Calculated properties

Compound & Symmetry & Functional & Remark & Formation energy per atom [eV/atom] \\
\hline
Cs2SnCl5Br & I4mm, no. 107 & SCAN & - & -1.7 \\
TiAuAl & F-43m & rev-vdW-DF2 & - & -0.5 \\
Al3As2Bi & Imm2 & N12 & - & -0.1 \\
Bi2Sb4O8Te & P-1 & PBEsol & - & -1.1 \\
HfRhCuSi2 & I-4m2, no. 119 & r2SCAN & - & -0.7 \\
Mg2AsP7 & P1 & PBEsol & - & -0.3 \\
C49 HfGe2 & - & r2SCAN+SOC & - & -0.5 \\
Cs2Li2HfSe4 & C222, no. 21 & r2SCAN & - & -1.6 \\
HgPb2I4 & C2/m, no. 12 & rev-vdW-DF2 & - & -0.8 \\
Ga3B4P7 & I-4m2, no. 119 & HSE06 & - & -0.3 \\
CdGa2SnO6 & P-3m1, no. 164 & LDA & doubtful: it includes the strain energy of another functional's geometry & -1.8 \\
Zr2Ti2PdPt3Si4 & Fmm2, no. 42 & r2SCAN+D3(BJ) & - & -1.0 \\
Zr2Pd2Ag2InAl & P-4m2, no. 115 & MACE-MPA-0 (machine-learned potential) & - & -0.5 \\
Cd2SnPbAs4 & I-42m, no. 121 & PBEsol & - & 0.0 \\
Ti5Ag3 & P-4m2 & r2SCAN & - & 0.1 \\
HfWSi & Pnma & rVV10 & doubtful: it includes the strain energy of another functional's geometry & -0.5 \\
Mg3Se2Te & I-4m2, no. 119 & vdW-DF-C09 & - & -1.1 \\
NaGaGeO4 & I-4, no. 82 & RPA@r2SCAN & - & -2.0 \\
ScZrSi4 & F-43m, no. 216 & LDA & - & -0.4 \\
Mg2SnO4 & P-3m1, no. 164 & SevenNet-l3i5 (machine-learned potential) & - & -2.1 \\
Ta2Sn & I4/mmm, no. 139 & LDA & - & 0.0 \\
TaWMo2N4 & Amm2 & TPSS & doubtful: it includes the strain energy of another functional's geometry & -0.5 \\
RuRh2Pd & P4/mmm & MACE-MPA-0 (machine-learned potential) & - & 0.0 \\
BaCaTe2 & R-3m, no. 166 & optB88-vdW & - & -1.9 \\
Lu2CN2O2 & P6_3/mmc, no. 194 & r2SCAN & - & -2.4 \\
Bi3SbS3Te3 & Pm, no. 6 & SevenNet-0+D3(BJ) (machine-learned potential) & - & -0.3 \\
Sr2CaSb2 & Cmc2_1, no. 36 & LDA & doubtful: it includes the strain energy of another functional's geometry & -1.0 \\
Au2In & I4/mcm & WC & doubtful: it includes the strain energy of another functional's geometry & -0.1 \\
SnGe2Se6 & C2/c, no. 15 & PBEsol & - & -0.2 \\
Ca3SeC3 & P-6m2, no. 187 & rev-vdW-DF2 & doubtful: it includes the strain energy of another functional's geometry & -0.7 \\
Ba2MgS2Cl2 & I4/mmm, no. 139 & rev-vdW-DF2 & - & -2.3 \\
LiInSe2 & R-3m, no. 166 & PBEsol & - & -0.8 \\